First-principles data

[rev-vdW-DF2] Cu(c-CH2CH2CHCHCH2CHCHCH)* → Cu* + c-CH2CH2CHCHCH2CHCHCH* on Cu(111) (remark: DFT didn't follow the whole path): stretched Cu-C bond length in the TS geometry (bond breaking) = 2.46 Å, transition-state imaginary-mode wavenumber with immobile slab atoms, sign dropped = 57 cm-1, transition-state net Bader charge of the adsorbate = -0.23 e, ΔE_ZPE‡ for the forward reaction = -0.07 eV